rutile SnO2 (space group P42/mnm), C on O's site, net spin 0 μB at charge +6 and 1 μB at charge +5 / HSE06 (remark: it has rearranged away from the named sites; the same atoms are lower as another defect; one charge is never the lowest (negative U); an unsure charge correction; from an extrapolated curve; such barriers missed their lab check, and real ones can be far lower) / activation barrier for capture of an electron at charge +6, Marcus model 0.20 eV / ΔEb for h⁺ capture (Marcus), initial charge state +5 0.13 eV
wurtzite aluminum nitride (space group P6₃mc), Ta-for-Al substitution, net spin 0 μB at charge +2 and 1 μB at charge +1 / DD-r2SCAN (remark: such barriers missed their lab check, and real ones can be far lower) / activation barrier for capture of an electron at charge +2, Marcus model 1.11 eV / ΔEb for h⁺ capture (Marcus), initial charge state +1 2.43 eV
monoclinic hafnia, complex formed by a S-for-O substitution and interstitial H, on the O site with 3 Hf neighbours at a mean 2.08 Å, net spin 0 μB at charge +3 and 1 μB at charge +2 / DD-r2SCAN (remark: it has rearranged away from the named sites; a lower electronic state was found; one charge is never the lowest (negative U); such barriers missed their lab check, and real ones can be far lower) / activation barrier for capture of an electron at charge +3, Marcus model 0.21 eV
alpha-quartz silicon dioxide, complex formed by an As-for-Si substitution and a C-for-O substitution, net spin 0 μB at charge -1 and 1 μB at charge -2, in a metastable form at charge -1 / HISS (remark: it has rearranged away from the named sites; one charge is never the lowest (negative U); the pair isn't bound at some charges; from an extrapolated curve; such barriers missed their lab check, and real ones can be far lower) / activation barrier for capture of an electron at charge -1, Marcus model 0.28 eV / ΔEb for h⁺ capture (Marcus), initial charge state -2 2.36 eV
cubic diamond (carbon), Y on a lattice site, net spin 1 μB at charge +2 and 0 μB at charge +1 / HISS (remark: may be a broken-symmetry spin state; the spin is unsure; such barriers missed their lab check, and real ones can be far lower) / ΔEb for h⁺ capture (Marcus), initial charge state +1 0.03 eV
4H-silicon carbide, complex formed by an O-for-C substitution and interstitial H, on the quasi-cubic site of C, net spin 1 μB at charge 0 and 0 μB at charge -1, in a metastable form at charge 0 / r2SCAN (remark: one vibration describes it poorly; one charge would lose its carrier to a band; from an extrapolated curve; such barriers missed their lab check, and real ones can be far lower) / activation barrier for capture of an electron at charge 0, Marcus model 0.32 eV / classical h⁺ capture barrier (CCD curve crossing, q_initial = -1) 0.80 eV / ΔEb for h⁺ capture (Marcus), initial charge state -1 0.36 eV
HZO (space group Pc), N-for-O substitution, on the O site with 2 Hf + 2 Zr neighbours at a mean 2.19 Å, net spin 1 μB at charge +4 and 0 μB at charge +3 / DD-r2SCAN (remark: it has rearranged away from the named sites; one charge is never the lowest (negative U); the host also self-traps holes; such barriers missed their lab check, and real ones can be far lower) / ΔEb for h⁺ capture (Marcus), initial charge state +3 0.00 eV
cubic indium(III) phosphide (space group F-43m), Rh-for-In substitution, net spin 1 μB at charge +1 and 2 μB at charge 0 / HSE06 (remark: the spin is unsure; such barriers missed their lab check, and real ones can be far lower) / activation barrier for capture of an electron at charge +1, Marcus model 0.59 eV / ΔEb for h⁺ capture (Marcus), initial charge state 0 0.14 eV
c-silicon, complex formed by Bi on a lattice site and interstitial C, net spin 0 μB at charge +1 and 1 μB at charge 0, in a metastable form at charge 0 / DD-r2SCAN (remark: such barriers missed their lab check, and real ones can be far lower) / ΔEb for h⁺ capture (Marcus), initial charge state 0 0.41 eV
monoclinic zirconium dioxide (space group P2₁/c), Pd-for-Zr substitution, net spin 0 μB at charge 0 and 1 μB at charge -1 / HSE06 (remark: such barriers missed their lab check, and real ones can be far lower) / activation barrier for capture of an electron at charge 0, Marcus model 0.67 eV
beta-Ga2O3 (space group C2/m), Cd on Ga's site, on the Ga site with 6 O neighbours at a mean 2.00 Å, net spin 1 μB at charge 0 and 0 μB at charge -1 / r2SCAN (remark: from an extrapolated curve; such barriers missed their lab check, and real ones can be far lower) / activation barrier for capture of an electron at charge 0, Marcus model 1.83 eV
bixbyite indium(III) oxide (space group Ia-3), Te-for-O substitution, net spin 0 μB at charge +2 and 1 μB at charge +1 / HISS (remark: one charge is never the lowest (negative U); the host also self-traps holes; from an extrapolated curve; such barriers missed their lab check, and real ones can be far lower) / ΔEb for h⁺ capture (Marcus), initial charge state +1 0.48 eV
α-Al2O3 (space group R-3c), Zn on Al's site next to interstitial H, net spin 2 μB at charge +2 and 1 μB at charge +1 / DD-r2SCAN (remark: it has rearranged away from the named sites; one vibration describes it poorly; the carrier changes its orbital on the way; such barriers missed their lab check, and real ones can be far lower) / ΔEb for h⁺ capture (Marcus), initial charge state +1 0.01 eV
h-BN (space group P63/mmc), vacancy of N, net spin 0 μB at charge +1 and 1 μB at charge 0 / HSE06 (remark: other motions may carry the capture; such barriers missed their lab check, and real ones can be far lower) / activation barrier for capture of an electron at charge +1, Marcus model 0.74 eV
wurtzite zinc(II) oxide (space group P6₃mc), complex formed by a Ga-for-Zn substitution and an O monovacancy, net spin 1 μB at charge +2 and 0 μB at charge +1 / r2SCAN (remark: one charge is never the lowest (negative U); the pair isn't bound at some charges; one charge would lose its carrier to a band; from an extrapolated curve; such barriers missed their lab check, and real ones can be far lower) / activation barrier for capture of an electron at charge +2, Marcus model 0.04 eV / ΔEb for h⁺ capture (Marcus), initial charge state +1 0.25 eV